With transition-state theory on r2SCAN+rVV10, we obtain for the reaction MoCl5 → MoCl4* + Cl* at a full inhibitor layer of pyrrole (bound by pyrrole → C4H4N* + ½ H2; 3.9 per nm²), less one molecule per cell, on bare TiN(100) surface (1.78 nm² cell, gas at 10 Pa) (remark: not checked against measurements; from a constrained structure, not a true saddle; the inhibitors move aside, over an unknown barrier; with estimated vibrations) a log10 of the rate constant of the reverse reaction in s⁻¹ at 400 °C of 10.2 and a log10 of the one-way (forward) rate per site in s⁻¹ at 400 °C, with no reverse reaction of 4.1.
Calculations on the reaction Mo(MeCp)(CO)2(NO) → O* + C8H7MoNO2* (Mo(MeCp)(CO)2(NO) = dicarbonyl(methylcyclopentadienyl)(nitrosyl)molybdenum) at a full inhibitor layer of acetic acid (bound by AcOH → C2H3O2* + ½ H2; 7.4 per nm²), less one molecule per cell, on bare W(110) (1.48 nm² cell, gas at 10 Pa) with transition-state theory on optB88-vdW//r2SCAN+rVV10 (remark: not checked against measurements; a product has no bond to the surface, and might desorb; its electronic state is in doubt; with estimated vibrations) yield a log10 of the rate constant of the reverse reaction in s⁻¹ at 250 °C of -11.6.
Calculations on the reaction AlMe2(OiPr) → AlMe(OiPr)* + Me* (AlMe2(OiPr) = isopropoxodimethylaluminium) at a full inhibitor layer of acetylacetone (enol) (bound by Hacac → C5H7O2* + ½ H2; 2.5 per nm²), less one molecule per cell, on bare Ru(0001) (1.57 nm² cell, gas at 10 Pa) with transition-state theory on r2SCAN+rVV10 (remark: not checked against measurements; other bonds change too; with estimated vibrations) yield a log10 of the rate constant of the reverse reaction in s⁻¹ at 250 °C of -0.7.
With transition-state theory on optB88-vdW//r2SCAN+rVV10, we obtain for the reaction MoCl5 → MoCl4* + Cl* at a full inhibitor layer of 1-hexyne (bound by BuCCH → C6H9* + ½ H2; 5.9 per nm²), less one molecule per cell, on clean Mo(110) (1.54 nm² cell, gas at 10 Pa) (remark: not checked against measurements; from a constrained structure, not a true saddle; other bonds change too; the inhibitors move aside, over an unknown barrier; the rate leaves out the wait in a deeper state, so may be far too fast; the top may be a constrained point on the way into the layer; with estimated vibrations) a log10 of the rate constant of the reverse reaction in s⁻¹ at 400 °C of 4.6.
With transition-state theory on ωB97M-V//r2SCAN+rVV10, we obtain for the reaction O-H* + HfCp2Me2 → O-Hf(C5H5)2Me* + CH4 (HfCp2Me2 = bis(cyclopentadienyl)dimethylhafnium) on amorphous Al₂O₃ with 7.2 OH/nm² (1.11 nm² cell, gas at 10 Pa) (remark: r2SCAN+rVV10 missed its lab check on sticking probabilities; one patch of a glass that a learned potential made; the slab has a lower form) a log10 of the rate constant of the reverse reaction in s⁻¹ at 250 °C of -8.9 and a log10 of the reaction probability per surface collision at 250 °C of -0.7.
With transition-state theory on r2SCAN+rVV10, we obtain for the reaction O-H* + SiMe3(NMe2) → O-SiMe3* + HNMe2 (SiMe3(NMe2) = (dimethylamino)trimethylsilane) on monoclinic HfO₂(1̄11) hydroxylated to 2.3 OH/nm² at terminal sites and 2.3 OH/nm² at bridging sites (1.31 nm² cell, gas at 10 Pa) (remark: this method missed its lab check on sticking probabilities; the reference surface relaxed to a lower form) a log10 of the rate constant of the reverse reaction in s⁻¹ at 250 °C of -0.5 and a log10 of the reaction probability per surface collision at 250 °C of -4.5.